Computed values

Zn2NBr in Pna21
functional: r2SCAN+rVV10
formation energy: -0.5 eV per atom

monoclinic CoFeVO5 in C2/m, No. 12
functional: r2SCAN+U
formation energy: -1.9 eV per atom